crystal & case & method & remark & result \\
\hline
amorphous Ga-Zn oxide (Ga:Zn = 5:1) & O atom (neighbours Ga at 1.83 Å (which has 5 O), Ga at 1.84 Å (4 O), Zn at 2.01 Å (5 O)), defect-free, quenched sample 8, 1 eV broadening, energy scale calibrated to ZnO's measured peak & LAK with a full core hole on r2SCAN geometries & such values missed their lab check; a learned potential made the glass & O K-edge XANES onset energy at σ = 0.25 Mb 532.62 eV; O K-edge XAS intensity-weighted average energy (IWAE, 528–548 eV) 538.92 eV; photon energy of the 1st of 3 absorption maxima at the oxygen K edge 534.6 eV; absorption peak position E$_{peak}$ at the O K edge (peak 2 of 3) 538.2 eV; O K-edge XANES peak position (peak 3 of 3) 546.5 eV \\
a-InGaZnO$_{4}$ at a low density of 5.24 g/cm³ & O atom (of a hydroxyl; neighbours Ga at 1.86 Å (which has 4 O), Ga at 1.93 Å (4 O); H at 0.997 Å; 1.0 Å from the defect) at interstitial H (charge +1; as a hydroxyl; nearest metals Ga at 2.4 Å, Ga at 2.5 Å, Zn at 2.9 Å, Zn at 3.1 Å and Ga at 3.2 Å), 1 eV broadening, energy scale calibrated to ZnO's measured peak & r2SCAN with half a core hole & such values missed their lab check; a learned potential made the glass & O K-edge XANES onset energy at σ = 0.25 Mb 534.64 eV; O K-edge XAS intensity-weighted average energy (IWAE, 528–548 eV) 540.71 eV; photon energy of the 1st of 2 absorption maxima at the oxygen K edge 540.6 eV; absorption peak position E$_{peak}$ at the O K edge (peak 2 of 2) 544.5 eV \\
amorphous In-Ga-Zn oxide (In:Ga:Zn = 3:1:1) & O atom (neighbours Ga at 1.86 Å (which has 4 O), In at 2.06 Å (4 O), In at 2.18 Å (6 O)), defect-free, quenched sample 5, 1 eV broadening, energy scale calibrated to ZnO's measured peak & r2SCAN with half a core hole & such values missed their lab check; a learned potential made the glass & O K-edge XANES onset energy at σ = 0.25 Mb 531.54 eV; O K-edge XAS intensity-weighted average energy (IWAE, 528–548 eV) 538.49 eV; O K-edge absorption peak energy (single peak) 537.8 eV \\
a-Ga-Zn-O (cation ratio Ga:Zn = 1:5) & O atom (neighbours Zn at 1.95 Å (which has 4 O), Zn at 2.02 Å (4 O), Zn at 2.02 Å (4 O), Zn at 2.07 Å (4 O)), defect-free, quenched sample 1, 1 eV broadening, energy scale calibrated to ZnO's measured peak & r2SCAN with a full core hole & such values missed their lab check; a learned potential made the glass & O K-edge XANES onset energy at σ = 0.25 Mb 532.10 eV; O K-edge XAS intensity-weighted average energy (IWAE, 528–548 eV) 538.47 eV; photon energy of the 1st of 3 absorption maxima at the oxygen K edge 534.1 eV; absorption peak position E$_{peak}$ at the O K edge (peak 2 of 3) 537.4 eV; O K-edge XANES peak position (peak 3 of 3) 544.0 eV \\
a-Ga-Zn-O (cation ratio Ga:Zn = 2:1) & O atom (neighbours Ga at 1.85 Å (which has 4 O), Ga at 1.87 Å (4 O), Ga at 1.97 Å (5 O)) (the lower in binding energy of 2 such), defect-free, quenched sample 3, 1 eV broadening, energy scale calibrated to ZnO's measured peak & r2SCAN with half a core hole & such values missed their lab check; a learned potential made the glass & O K-edge XANES onset energy at σ = 0.25 Mb 533.04 eV; O K-edge XAS intensity-weighted average energy (IWAE, 528–548 eV) 539.34 eV; photon energy of the 1st of 2 absorption maxima at the oxygen K edge 537.8 eV; absorption peak position E$_{peak}$ at the O K edge (peak 2 of 2) 539.6 eV \\
amorphous Ga2O3 & O atom (neighbours Ga at 1.85 Å (which has 4 O), Ga at 1.87 Å (4 O), Ga at 1.95 Å (5 O); 3.12 Å from the defect) at an O vacancy (charge 0; the missing O was bonded to 3 Ga; nearest metals Ga at 1.6 Å, Ga at 1.7 Å, Ga at 1.8 Å, Ga at 3.2 Å and Ga at 3.4 Å), 1 eV broadening, energy scale calibrated to ZnO's measured peak & LAK with a full core hole on r2SCAN geometries & such values missed their lab check; a learned potential made the glass & O K-edge XANES onset energy at σ = 0.25 Mb 532.53 eV; O K-edge XAS intensity-weighted average energy (IWAE, 528–548 eV) 539.11 eV; photon energy of the 1st of 3 absorption maxima at the oxygen K edge 534.5 eV; absorption peak position E$_{peak}$ at the O K edge (peak 2 of 3) 540.2 eV; O K-edge XANES peak position (peak 3 of 3) 546.3 eV \\
a-In-Zn-O (cation ratio In:Zn = 2:1) & O atom (neighbours Zn at 2.04 Å (which has 4 O), In at 2.11 Å (5 O), In at 2.20 Å (6 O), In at 2.57 Å (6 O)), defect-free, quenched sample 2, 1 eV broadening, energy scale calibrated to ZnO's measured peak & LAK with a full core hole on r2SCAN geometries & such values missed their lab check; a learned potential made the glass & O K-edge XANES onset energy at σ = 0.25 Mb 531.22 eV; O K-edge XAS intensity-weighted average energy (IWAE, 528–548 eV) 537.92 eV; photon energy of the 1st of 2 absorption maxima at the oxygen K edge 533.0 eV; absorption peak position E$_{peak}$ at the O K edge (peak 2 of 2) 536.8 eV \\
amorphous InGaZnO_x (In/Ga/Zn molar ratio 2/3/1) & O atom (neighbours Ga at 1.85 Å (which has 4 O), Ga at 1.91 Å (4 O), In at 2.29 Å (5 O); 1.82 Å from the defect) at an O vacancy (charge +2; the missing O was bonded to 1 In, 2 Ga and 1 Zn; nearest metals Ga at 1.9 Å, Ga at 2.2 Å, Zn at 2.3 Å, In at 2.7 Å and Ga at 3.0 Å), 1 eV broadening, energy scale calibrated to ZnO's measured peak & r2SCAN with a full core hole & such values missed their lab check; a learned potential made the glass & O K-edge XANES onset energy at σ = 0.25 Mb 532.17 eV; O K-edge XAS intensity-weighted average energy (IWAE, 528–548 eV) 538.53 eV; photon energy of the 1st of 4 absorption maxima at the oxygen K edge 533.6 eV; absorption peak position E$_{peak}$ at the O K edge (peak 2 of 4) 536.9 eV; O K-edge XANES peak position (peak 3 of 4) 540.1 eV; location of the 4th of 4 maxima in the O K-edge absorption cross-section 544.4 eV \\
amorphous Ga-Zn oxide (Ga:Zn = 1:2) & O atom (neighbours Ga at 1.80 Å (which has 4 O), Ga at 1.89 Å (4 O), Zn at 1.98 Å (4 O)), defect-free, quenched sample 3, 1 eV broadening, energy scale calibrated to ZnO's measured peak & r2SCAN with a full core hole & such values missed their lab check; a learned potential made the glass & O K-edge XANES onset energy at σ = 0.25 Mb 532.48 eV; O K-edge XAS intensity-weighted average energy (IWAE, 528–548 eV) 538.89 eV; photon energy of the 1st of 2 absorption maxima at the oxygen K edge 537.3 eV; absorption peak position E$_{peak}$ at the O K edge (peak 2 of 2) 546.2 eV \\
a-In-Ga-O (cation ratio In:Ga = 1:2) & O atom (of a hydroxyl; neighbours Ga at 1.91 Å (which has 4 O), In at 2.29 Å (6 O), In at 2.33 Å (6 O); H at 0.991 Å; 0.99 Å from the defect) at interstitial H (charge +1; as a hydroxyl; nearest metals Ga at 2.4 Å, Ga at 2.5 Å, In at 2.5 Å, Ga at 2.6 Å and In at 2.8 Å), 1 eV broadening, energy scale calibrated to ZnO's measured peak & r2SCAN with half a core hole & such values missed their lab check; a learned potential made the glass & O K-edge XANES onset energy at σ = 0.25 Mb 533.93 eV; O K-edge XAS intensity-weighted average energy (IWAE, 528–548 eV) 540.49 eV; photon energy of the 1st of 2 absorption maxima at the oxygen K edge 535.6 eV; absorption peak position E$_{peak}$ at the O K edge (peak 2 of 2) 539.8 eV \\
amorphous InGaZnO_x (In/Ga/Zn molar ratio 4/2/3) & O atom (neighbours In at 2.09 Å (which has 5 O), In at 2.21 Å (6 O), In at 2.27 Å (6 O), In at 2.28 Å (6 O)), defect-free, quenched sample 5, 1 eV broadening, energy scale calibrated to ZnO's measured peak & r2SCAN with a full core hole & such values missed their lab check; a learned potential made the glass & O K-edge XANES onset energy at σ = 0.25 Mb 531.26 eV; O K-edge XAS intensity-weighted average energy (IWAE, 528–548 eV) 538.41 eV; photon energy of the 1st of 4 absorption maxima at the oxygen K edge 533.0 eV; absorption peak position E$_{peak}$ at the O K edge (peak 2 of 4) 537.8 eV; O K-edge XANES peak position (peak 3 of 4) 540.1 eV; location of the 4th of 4 maxima in the O K-edge absorption cross-section 545.2 eV \\
a-In-Ga-O (cation ratio In:Ga = 2:1) & O atom (of a hydroxyl; neighbours Ga at 1.89 Å (which has 4 O), In at 2.33 Å (6 O), In at 2.35 Å (6 O); H at 1.003 Å; 1.0 Å from the defect) at interstitial H (charge +1; as a hydroxyl; nearest metals Ga at 2.3 Å, In at 2.4 Å, Ga at 2.6 Å, In at 3.0 Å and In at 3.4 Å), 1 eV broadening, energy scale calibrated to ZnO's measured peak & r2SCAN with half a core hole & such values missed their lab check; a learned potential made the glass & O K-edge XANES onset energy at σ = 0.25 Mb 533.81 eV; O K-edge XAS intensity-weighted average energy (IWAE, 528–548 eV) 540.40 eV; photon energy of the 1st of 3 absorption maxima at the oxygen K edge 535.5 eV; absorption peak position E$_{peak}$ at the O K edge (peak 2 of 3) 537.7 eV; O K-edge XANES peak position (peak 3 of 3) 541.8 eV \\